{"formula": "Si3 Y5", "sg": "I4/mcm", "xc": "r2SCAN meta-GGA", "distance between the nearest yttrium and silicon atoms [Å]": 2.96}
{"formula": "Au4 Si3 Sn1 Sr2", "sg": "P-4m2", "xc": "r2SCAN meta-GGA", "distance between the nearest gold and silicon atoms [Å]": 2.44, "distance between the nearest gold and tin atoms [Å]": 2.75, "distance between the nearest strontium and gold atoms [Å]": 3.36}
{"formula": "Ti7Ga3", "sg": "C2/m", "xc": "r2SCAN meta-GGA", "distance between the nearest titanium and gallium atoms [Å]": 2.73, "Ti–Ti nearest-neighbor distance [Å]": 2.74}
{"formula": "MgCu5Ge2", "sg": "P4/mmm", "xc": "r2SCAN meta-GGA", "Cu–Cu nearest-neighbor distance [Å]": 2.52, "distance between the nearest copper and germanium atoms [Å]": 2.52, "distance between the nearest magnesium and copper atoms [Å]": 2.67}
{"formula": "Sc2 Zn3", "sg": "Cmcm", "xc": "r2SCAN meta-GGA", "Zn–Zn nearest-neighbor distance [Å]": 2.46, "distance between the nearest scandium and zinc atoms [Å]": 2.87}
{"formula": "Al1 V2 W3", "sg": "C2/m", "xc": "r2SCAN meta-GGA", "V–V nearest-neighbor distance [Å]": 2.60, "distance between the nearest vanadium and tungsten atoms [Å]": 2.61, "distance between the nearest tungsten and aluminum atoms [Å]": 2.67}
{"formula": "Ga1 Pd3 Sb1", "sg": "P2_1/m", "xc": "r2SCAN meta-GGA", "distance between the nearest palladium and gallium atoms [Å]": 2.43, "distance between the nearest palladium and antimony atoms [Å]": 2.58}
{"formula": "Cr1 O5 V2", "sg": "Cc", "xc": "r2SCAN+U", "distance between the nearest vanadium and oxygen atoms [Å]": 1.73, "distance between the nearest chromium and oxygen atoms [Å]": 1.93}
{"formula": "TlBa2PuF8", "sg": "I-4m2", "xc": "r2SCAN+U", "distance between the nearest plutonium and fluorine atoms [Å]": 2.42, "distance between the nearest barium and fluorine atoms [Å]": 2.67, "distance between the nearest thallium and fluorine atoms [Å]": 2.79}
{"formula": "CoRuP", "sg": "P4/nmm", "xc": "r2SCAN meta-GGA", "distance between the nearest cobalt and phosphorus atoms [Å]": 2.23, "distance between the nearest ruthenium and phosphorus atoms [Å]": 2.25}
{"formula": "Cr2 Cu1 O8 Pa1", "sg": "I-4m2", "xc": "r2SCAN+U", "distance between the nearest chromium and oxygen atoms [Å]": 1.66, "distance between the nearest protactinium and oxygen atoms [Å]": 2.12, "distance between the nearest copper and oxygen atoms [Å]": 2.23}
{"formula": "La2 Ni16 Zn1", "sg": "R3m", "xc": "r2SCAN meta-GGA", "distance between the nearest nickel and zinc atoms [Å]": 2.34, "Ni–Ni nearest-neighbor distance [Å]": 2.37, "distance between the nearest lanthanum and nickel atoms [Å]": 2.92}
{"formula": "Mn1 Rh4 Ti1 Zn2", "sg": "P4/mmm", "xc": "r2SCAN meta-GGA", "distance between the nearest manganese and rhodium atoms [Å]": 2.61, "distance between the nearest rhodium and zinc atoms [Å]": 2.61, "distance between the nearest titanium and rhodium atoms [Å]": 2.61}
{"formula": "Al3 Sc1 Zr2", "sg": "Imma", "xc": "r2SCAN meta-GGA", "distance between the nearest zirconium and aluminum atoms [Å]": 2.97, "distance between the nearest scandium and aluminum atoms [Å]": 3.00}
{"formula": "K1 Np1 O5 Zn1", "sg": "C2/c", "xc": "r2SCAN meta-GGA", "distance between the nearest zinc and oxygen atoms [Å]": 1.95, "distance between the nearest neptunium and oxygen atoms [Å]": 1.96, "distance between the nearest potassium and oxygen atoms [Å]": 2.59}
{"formula": "Be2 Pt1 Zr2", "sg": "P4/mbm", "xc": "r2SCAN meta-GGA", "Be–Be nearest-neighbor distance [Å]": 2.23, "distance between the nearest platinum and beryllium atoms [Å]": 2.54, "distance between the nearest zirconium and beryllium atoms [Å]": 2.60}